Within rev-vdW-DF2, CH on Ru(0001) with 7.9 preadsorbed F atoms per nm² (1.02 nm² cell) is found to have a shortest bond from adsorbate C to surface Ru of 1.99 Å and a C-H bond length within the adsorbate of 1.11 Å.
pyrrole adsorbed on bare RuO2(110) (coverage 0.85 per nm², intact) was studied in r2SCAN+rVV10 (remark: the slab's magnetism is unchecked; the slab's magnetism is probably much exaggerated), where its shortest bond from adsorbate C to surface Ru equals 2.32 Å, its shortest bond from adsorbate N to surface Ru equals 2.27 Å, its shortest bond from adsorbate C to surface O equals 1.38 Å, its largest change in C-C bond length on adsorption equals 0.237 Å, its largest change in C-N bond length on adsorption equals 0.182 Å and its largest change in C-H bond length on adsorption equals 0.019 Å.
Within vdW-DF2, C2H4 adsorbed on a bare RuAl(110) slab (coverage 1.00 per nm², intact) is found to have a shortest bond from adsorbate C to surface Ru of 2.37 Å.
Within rev-vdW-DF2, CH2NH2 adsorbed on Ru/Si-terminated CsCl-type RuSi(110) is found to have a shortest bond from adsorbate C to surface Ru of 2.18 Å, a shortest bond from adsorbate N to surface Ru of 2.20 Å, a C-H bond length within the adsorbate of 1.10 Å, a C-N bond length within the adsorbate of 1.50 Å and a N-H bond length within the adsorbate of 1.02 Å.